Calculated properties

At the HSE06 hybrid DFT level, CaMgPd2Si2 [P-3m1] (remark: doubtful: it includes the strain energy of another functional's geometry) shows a formation energy of -0.73 eV/atom. According to rev-vdW-DF2, ScAuP2Se6 [P-31c] has a formation energy of -0.43 eV/atom. According to r2SCAN+SOC, HfPtAu7 [Imm2] has a formation energy of -0.22 eV/atom. At the SCAN level, GaBSb2 [#160] (remark: doubtful: it includes the strain energy of another functional's geometry) shows a formation energy of 0.28 eV/atom. At the PET-MAD-S 1.6 (machine-learned potential) level, SrPtCuGa2 [#129] shows a formation energy of -0.66 eV/atom. At the MS2 level, Pb2SnHgTe4 [#10] (remark: doubtful: it includes the strain energy of another functional's geometry) shows a formation energy of -0.24 eV/atom. At the SevenNet-0 (machine-learned potential) level, TiVSi [#129] shows a formation energy of -0.69 eV/atom. Measurements on NiAs (P63/mmc) find a formation enthalpy of -72 kJ/mol (hexagonal, 298 K). According to rSCAN, nickeline (NiAs) [#194] (remark: doubtful: it includes the strain energy of another functional's geometry) has a formation energy of -0.30 eV/atom. According to MS2, Tl2SnSeTe [#11] has a formation energy of -0.29 eV/atom. At the GGA-PBEsol level, ordered Sr0.25Ca0.75Cu [#156] shows a formation energy of -0.08 eV/atom. According to HSE06 hybrid DFT, ordered Ga0.625Al0.375P0.625As0.375 [#6] (remark: doubtful: it includes the strain energy of another functional's geometry) has a formation energy of -0.36 eV/atom. Experiment gives NiSe2 (Pa-3) a formation enthalpy of -108.78 kJ/mol. According to rVV10, NiSe2 [Pbca] has a formation energy of -0.21 eV/atom. At the rVV10 level, V2TiMoS8 [#25] shows a formation energy of -1.03 eV/atom. At the HSE06 hybrid DFT level, Zr3TaSi2 [#164] (remark: doubtful: it includes the strain energy of another functional's geometry) shows a formation energy of -0.56 eV/atom. According to GGA-PBEsol, Mn6Ga2C [#225] has a formation energy of -0.11 eV/atom. When HgTe (cubic, F-43m) is measured, the formation enthalpy is -32.2 kJ/mol (298 K). According to SevenNet-0 (machine-learned potential), HgTe [#194] has a formation energy of -0.12 eV/atom. According to AM05, Ru8Ge [#139] (remark: doubtful: it includes the strain energy of another functional's geometry) has a formation energy of 0.05 eV/atom. According to GGA-PBEsol, In4Ga2P5As [#156] has a formation energy of -0.22 eV/atom. According to rVV10, C10H10AuN2S8 [#2] has a formation energy of -0.04 eV/atom. At the PET-MAD-S 1.6+D3(BJ) (machine-learned potential) level, Zr2TiS4Se2 [#8] shows a formation energy of -1.68 eV/atom. According to rVV10, WMoO5 [#51] (remark: doubtful: it includes the strain energy of another functional's geometry) has a formation energy of -2.13 eV/atom. At the SevenNet-l3i5 (machine-learned potential) level, Sc8AsP5S2 [#71] shows a formation energy of -1.62 eV/atom. At the HSE06 hybrid DFT level, LuCuNiGe2 [#119] (remark: doubtful: it includes the strain energy of another functional's geometry) shows a formation energy of -0.58 eV/atom. According to SOGGA11, Y2S2Se [C2] has a formation energy of -2.05 eV/atom.